Computed values

Within harmonic transition-state theory on RPBE//rev-vdW-DF2, the CH3CC* + O* → CH2CC* + OH* step on the (0001) surface of Ru is found to have a common logarithm of the rate constant of the forward reaction in s⁻¹ per site, at 200 °C and unit coverages of -3.2, a common logarithm of the rate constant of the forward reaction in s⁻¹ per site, at 300 °C and unit coverages of -0.5, a common logarithm of the rate constant of the forward reaction in s⁻¹ per site, at 400 °C and unit coverages of 1.4 and a log₁₀(k_−1/s⁻¹), reverse step, per site with θ = 1 for each reacting adsorbate, T = 300 °C of 7.8.

Within harmonic transition-state theory on r2SCAN+rVV10//rev-vdW-DF2, the breakdown of surface-bound CH3 to adsorbed CH2 and one H adatom on molybdenum (110) precovered with 5.3 × 10¹⁴ CH3/cm² (1.12 nm² surface supercell) (remark: the same calculation in rev-vdW-DF2 missed its lab check on clean surfaces' barriers) is found to have a log10(k1/s⁻¹), forward step, T = 200 °C of 8.6, a log10(k1/s⁻¹), forward step, T = 300 °C of 9.4 and a log10(k1/s⁻¹), forward step, T = 400 °C of 9.9.